DFT results

RuO(acac)(ads) → RuO(ads) + acac(ads) on Ru(10-15), acac: acetylacetonate by RPBE//rev-vdW-DF2 (remark: this method puts whole depositions too far uphill) → surface reaction energy ΔE, each adsorbate in its own cell -0.54 eV